crystal; system; method; remark; lower limit of log10 of the uptake rate on Pt(111) over that on SiO2 (150 °C); lower limit of log10 of the uptake rate on Pt(111) over that on SiO2 (250 °C); upper limit of log10 of the uptake rate on Pt(111) over that on SiO2 (150 °C); upper limit of log10 of the uptake rate on Pt(111) over that on SiO2 (250 °C)
bare Pt(111) as against amorphous SiO₂ with 4.1 × 10¹⁴ OH/cm²; initial uptake of bis(cyclopentadienyl)dihydridomolybdenum with no inhibitor, 10 Pa precursor partial pressure; transition-state theory on r2SCAN+rVV10 (no better than guessing on published processes); "this method missed its lab check on sticking probabilities; first steps on ideal surfaces, not a film's selectivity; one patch of a glass that a learned potential made; the limits are for a further step that takes 1 s or no time; the slab has a lower form; this approach missed its lab check on selectivity; uptake on Pt(111) may be too high; uptake on SiO2 may be too high"; 0.0; 4.7; 7.5; 6.9